A neutral C monovacancy (next to 1 Si and 3 Ti) in Ti2Si3C5 in Imm2 (50-atom host supercell) was studied in DFT-r2SCAN, where its mean outward shift of the defect site's first shell of neighbours equals -0.072 Å and its largest shift of a host atom equals 0.121 Å. A neutral Fe-on-Ir antisite (site 3 of 7) in Fe3Ir13 in Amm2 (32-atom cell) was studied in DFT-r2SCAN, where its mean outward shift of the defect site's first shell of neighbours equals -0.005 Å and its largest shift of a host atom equals 0.024 Å. A neutral Ga monovacancy in Ta4Ga2N in Pbam (28-atom host supercell) was studied in DFT-r2SCAN, where its mean outward shift of the defect site's first shell of neighbours equals -0.021 Å and its largest shift of a host atom equals 0.088 Å. A neutral F monovacancy (12-fold site) in Na2ThF6 in P321 (27-atom host supercell) was studied in DFT-r2SCAN, where its mean outward shift of the defect site's first shell of neighbours equals -0.038 Å and its largest shift of a host atom equals 0.174 Å. Within DFT-r2SCAN, a neutral Se monovacancy (3-fold site) in In5Se8 in I-4m2 (26-atom host supercell) is found to have a mean outward shift of the defect site's first shell of neighbours of 0.404 Å and a largest shift of a host atom of 0.673 Å. Within DFT-r2SCAN, a neutral Zr monovacancy (next to 2 Ni and 10 Si) in Zr2NiSi3 in Fmmm (24-atom host supercell) is found to have a mean outward shift of the defect site's first shell of neighbours of -0.034 Å and a largest shift of a host atom of 0.118 Å. Within DFT-r2SCAN, a neutral Ta-on-Rh antisite in Ta3Rh in Pm-3n (32-atom host supercell) is found to have a mean outward shift of the defect site's first shell of neighbours of 0.004 Å and a largest shift of a host atom of 0.017 Å. A neutral O monovacancy (6-fold site) in argyrodite Li6PO5Br (52-atom host supercell) was studied in DFT-r2SCAN, where its mean outward shift of the defect site's first shell of neighbours equals 0.114 Å and its largest shift of a host atom equals 0.114 Å. A neutral Y monovacancy (site 3 of 3) in Y5S7 in C2/m (36-atom host supercell) was studied in DFT-r2SCAN, where its mean outward shift of the defect site's first shell of neighbours equals 0.121 Å and its largest shift of a host atom equals 0.233 Å. A neutral As-on-Sb antisite in In7As5Sb2 in I-4m2 (28-atom host supercell) was studied in DFT-r2SCAN, where its mean outward shift of the defect site's first shell of neighbours equals -0.129 Å and its largest shift of a host atom equals 0.131 Å. Within DFT-r2SCAN, a neutral Au-on-Mg antisite in BaMgAu in P-6m2 (24-atom host supercell) is found to have a mean outward shift of the defect site's first shell of neighbours of 0.100 Å and a largest shift of a host atom of 0.139 Å. A neutral O monovacancy (next to 1 Sn and 3 Zn) in MgZn3Sn2O8 in Imm2 (28-atom host supercell) was studied in DFT-r2SCAN, where its mean outward shift of the defect site's first shell of neighbours equals 0.011 Å and its largest shift of a host atom equals 0.295 Å. A neutral In monovacancy (next to 11 In and 1 Sr) in SrIn8 in I4/mmm (27-atom host supercell) was studied in DFT-PBEsol, where its mean outward shift of the defect site's first shell of neighbours equals -0.034 Å and its largest shift of a host atom equals 0.666 Å. Within DFT-r2SCAN, a neutral Ni monovacancy in Pd2Ni in I4/mmm (27-atom host supercell) is found to have a mean outward shift of the defect site's first shell of neighbours of -0.025 Å and a largest shift of a host atom of 0.067 Å. A neutral W-on-vanadium antisite (5-fold site) in W2V2S5Te3 in Pm (24-atom host supercell) was studied in r2SCAN+D3(BJ), where its mean outward shift of the defect site's first shell of neighbours equals 0.037 Å and its largest shift of a host atom equals 0.071 Å. Within DFT-r2SCAN, a neutral Sb monovacancy (site 1 of 2) in Y4Sb3S in Cmmm (32-atom host supercell) is found to have a mean outward shift of the defect site's first shell of neighbours of 0.099 Å and a largest shift of a host atom of 0.130 Å. A neutral Sb monovacancy (site 2 of 4) in InAlPSb in P1 (32-atom host supercell) was studied in DFT-r2SCAN, where its mean outward shift of the defect site's first shell of neighbours equals -0.304 Å and its largest shift of a host atom equals 0.960 Å. Within DFT-r2SCAN, a neutral O monovacancy (4-fold site) in tribarium silicate in P-43m (36-atom host supercell) is found to have a mean outward shift of the defect site's first shell of neighbours of -0.111 Å and a largest shift of a host atom of 0.155 Å. A neutral Sc-on-Al antisite (8-fold site) in Ca2ScPt4Al3 in P-4m2 (30-atom host supercell) was studied in DFT-r2SCAN, where its mean outward shift of the defect site's first shell of neighbours equals 0.048 Å and its largest shift of a host atom equals 0.097 Å. Within DFT-r2SCAN, a neutral Au monovacancy in AuCuSi in F-43m (24-atom host supercell) (remark: doubtful: the cell's symmetry or starting geometry may have kept it from a lower structure) is found to have a mean outward shift of the defect site's first shell of neighbours of -0.657 Å and a largest shift of a host atom of 0.657 Å. Within DFT-r2SCAN, a neutral Ag vacancy (site 1 of 2) in AgSbTe2 in P-3m1 (36-atom cell) is found to have a mean outward shift of the defect site's first shell of neighbours of 0.094 Å and a largest shift of a host atom of 0.118 Å. A neutral Pt monovacancy (site 1 of 2) in CaPt2 in P63/mmc (36-atom host supercell) was studied in DFT-r2SCAN, where its mean outward shift of the defect site's first shell of neighbours equals 0.004 Å and its largest shift of a host atom equals 0.020 Å. Within DFT-r2SCAN, a neutral Ir-on-Ta antisite (site 2 of 2) in Ta4Ir5Zn in P4/mmm (40-atom host supercell) is found to have a mean outward shift of the defect site's first shell of neighbours of -0.019 Å and a largest shift of a host atom of 0.061 Å. Within DFT-r2SCAN, a neutral Cd monovacancy (site 7 of 7) in Cd7S3SeTe3 in R3m (42-atom host supercell) is found to have a mean outward shift of the defect site's first shell of neighbours of 0.082 Å and a largest shift of a host atom of 0.175 Å. Within DFT-r2SCAN, a neutral Ta-on-Ti antisite (8-fold site) in Ti3TaRu4 in P4/mmm (32-atom host supercell) is found to have a mean outward shift of the defect site's first shell of neighbours of 0.013 Å and a largest shift of a host atom of 0.023 Å. A neutral Rb monovacancy in RbNa2Au3Bi2 in R-3m (32-atom host supercell) was studied in DFT-r2SCAN, where its mean outward shift of the defect site's first shell of neighbours equals -0.038 Å and its largest shift of a host atom equals 0.152 Å. Within DFT-r2SCAN, a neutral Al monovacancy (site 4 of 6) in NiAgCu2Al6 in Cm (30-atom host supercell) is found to have a mean outward shift of the defect site's first shell of neighbours of -0.033 Å and a largest shift of a host atom of 0.100 Å. Within DFT-HSE06, a neutral I monovacancy (site 1 of 4) in TlAlI4 in P21/c (24-atom host supercell) is found to have a mean outward shift of the defect site's first shell of neighbours of -0.270 Å and a largest shift of a host atom of 0.316 Å. A neutral Se monovacancy in La2AsSe in Pmmn (32-atom host supercell) was studied in DFT-r2SCAN, where its mean outward shift of the defect site's first shell of neighbours equals 0.025 Å and its largest shift of a host atom equals 0.027 Å. Within DFT-r2SCAN, a neutral Ge monovacancy in SrMoGeO5 in C2/c (32-atom host supercell) is found to have a mean outward shift of the defect site's first shell of neighbours of 0.201 Å and a largest shift of a host atom of 0.253 Å. Within r2SCAN+D3(BJ), a neutral S monovacancy (site 4 of 4) in NbWS2Se2 in Cm (24-atom host supercell) is found to have a mean outward shift of the defect site's first shell of neighbours of 0.000 Å and a largest shift of a host atom of 0.063 Å. Within DFT-r2SCAN, a neutral Ge monovacancy (5-fold site) in LaAu2Ge2 in P4/nmm (30-atom host supercell) is found to have a mean outward shift of the defect site's first shell of neighbours of -0.383 Å and a largest shift of a host atom of 2.317 Å.